Simulation summary

According to HSEsol, Y substituting for La in a sheet of LaFI₂ (substitution level 1/9) has an IP of 7.10 eV.
At the hybrid DFT (HSE06) level, a (100)-oriented surface of Ti₂Te₃ (No. 12) (t_film = 18.0 Å) (remark: doubtful) shows an E_vac − E_CBM of 4.20 eV.
At the DFT (PBEsol) level, Hg substituting for Al (site 1 of 2) in Al₄Zr₂C₅ (No. 12) (substitution level 1/12) (remark: doubtful: it relaxed to a cell whose proportions differ from the given one's by over 8%) shows a D(E) averaged from about 0.4 eV below to about 0.4 eV above EF of 0.221 states/eV per atom.
According to DFT (r2SCAN), Sn4Ge3Si3 (Imm2) has a D(E) averaged from about 0.4 eV below to about 0.4 eV above EF of 0.063 states/eV per atom.
According to rVV10, Cd substituting for Sb in SnSb₂Te₄ (No. 166) (substitution level 1/8) has a substitutional energy of -0.21 eV.
At the DFT-LDA level, Mn₃PtS₈ (No. 166) shows a magnetization M of 0.74 μB per atom.
According to r²SCAN+SOC, Nb2Ni2GeSi (P4mm) has a D(E) averaged from about 0.4 eV below to about 0.4 eV above EF of 0.677 states/eV per atom.
According to hybrid DFT (HSE06), Hf₁₁WO₃ (No. 1) (dopants on nearby sites) (remark: doubtful: the cells may differ in a second way, such as a distortion that only some of them made, so their differences needn't come from the stated change) has a D(E) averaged from about 0.4 eV below to about 0.4 eV above EF of 0.446 states/eV per atom.